Compound & Symmetry & Theory & Remark & Bulk over shear modulus & Longitudinal sound speed [km/s] & Transverse sound speed [km/s] & Mean sound speed [km/s] & Debye temperature [K] & Minimum lattice thermal conductivity [W/(m K)] & measured \\
\hline
Ba3Cu2Ge4 & C2/m & r2SCAN & metallic, and in good metals electrons carry most of the heat & 1.64 & 3.99 & 2.31 & 2.56 & 256 & 0.54 & - \\
tetragonal IrRh$_2$CaC & P4/mmm & r2SCAN & metallic, and in good metals electrons carry most of the heat & 2.28 & 5.48 & 2.88 & 3.22 & 396 & 1.1 & - \\
hexagonal Ag$_6$LaCa$_2$ & P6/mmm & r2SCAN & metallic, and in good metals electrons carry most of the heat & 3.14 & 3.25 & 1.54 & 1.73 & 179 & 0.42 & - \\
tetragonal Y$_2$SbO$_2$ & I4/mmm & r2SCAN & metallic, and in good metals electrons carry most of the heat & 2.20 & 4.78 & 2.54 & 2.84 & 314 & 0.75 & - \\
szomolnokite (FeSO$_4$·H$_2$O) & - & r2SCAN+U & - & 2.08 & 5.25 & 2.84 & 3.17 & 435 & 1.3 & - \\
tetragonal GaNiCo$_2$N & P4/mmm & r2SCAN & metallic, and in good metals electrons carry most of the heat & 3.20 & 6.10 & 2.87 & 3.22 & 440 & 1.4 & - \\
orthorhombic PtCaSi & Pnma & r2SCAN & metallic, and in good metals electrons carry most of the heat & 2.62 & 4.61 & 2.32 & 2.60 & 292 & 0.73 & - \\
Rb2LiSbCl6 & Fm-3m & r2SCAN+rVV10 & - & 1.91 & 3.78 & 2.10 & 2.34 & 232 & 0.49 & - \\
orthorhombic Ni$_5$SrP$_3$ & Cmcm & r2SCAN & metallic, and in good metals electrons carry most of the heat & 2.02 & 6.28 & 3.43 & 3.83 & 480 & 1.3 & - \\
orthorhombic GaAuCa$_2$ & Amm2 & r2SCAN & metallic, and in good metals electrons carry most of the heat & 3.32 & 3.27 & 1.51 & 1.71 & 172 & 0.40 & - \\
hexagonal NiMgY & P-62m & r2SCAN & metallic, and in good metals electrons carry most of the heat & 3.78 & 4.50 & 1.99 & 2.25 & 246 & 0.64 & - \\
tetragonal IrMn$_3$ & P4/mmm & r2SCAN & metallic, and in good metals electrons carry most of the heat & 1.51 & 5.01 & 2.97 & 3.29 & 407 & 1.1 & - \\
orthorhombic La$_2$Se$_3$ & Pnma & r2SCAN+rVV10 & - & 1.97 & 4.24 & 2.33 & 2.60 & 255 & 0.54 & La2Se3 (Th3P4 type, I-43d): Debye temperature = 240 K (calorimetric, from heat capacity at 70 K) \\
Y3Mg2VS8 & R-3m & r2SCAN & - & 2.56 & 5.74 & 2.91 & 3.26 & 339 & 0.79 & - \\
BiAl2La5 & I4/mcm & r2SCAN & metallic, and in good metals electrons carry most of the heat & 2.35 & 3.33 & 1.74 & 1.94 & 182 & 0.37 & - \\
orthorhombic ZrScSe & Cmcm & r2SCAN & metallic, and in good metals electrons carry most of the heat & 1.66 & 5.42 & 3.13 & 3.48 & 370 & 0.83 & - \\
tetragonal Mg$_2$SrBa & P4/mmm & r2SCAN & metallic, and in good metals electrons carry most of the heat & 1.58 & 3.41 & 2.00 & 2.22 & 194 & 0.36 & - \\
C9H9NO2 & P-1 & r2SCAN+rVV10 & - & 2.22 & 3.76 & 1.99 & 2.23 & 323 & 1.0 & - \\
orthorhombic CuCo$_2$Zr$_2$ & Immm & r2SCAN & metallic, and in good metals electrons carry most of the heat & 3.56 & 5.05 & 2.28 & 2.57 & 308 & 0.86 & - \\
BaPtZn2Sn & I4mm & r2SCAN & metallic, and in good metals electrons carry most of the heat & 2.96 & 3.45 & 1.66 & 1.87 & 195 & 0.46 & - \\
orthorhombic ZrInCuS$_3$ & Cmcm & r2SCAN & - & 1.79 & 3.93 & 2.23 & 2.48 & 267 & 0.61 & - \\
WNiB & Pnma & r2SCAN & metallic, and in good metals electrons carry most of the heat & 1.89 & 6.46 & 3.60 & 4.01 & 550 & 1.6 & - \\
orthorhombic Te$_2$SO$_7$ & Pmn2$_1$ & r2SCAN+rVV10 & - & 1.83 & 4.01 & 2.26 & 2.51 & 312 & 0.83 & - \\
tetragonal Zn$_3$WZr$_4$ & P4/mmm & r2SCAN & metallic, and in good metals electrons carry most of the heat & 2.37 & 4.77 & 2.48 & 2.77 & 312 & 0.77 & - \\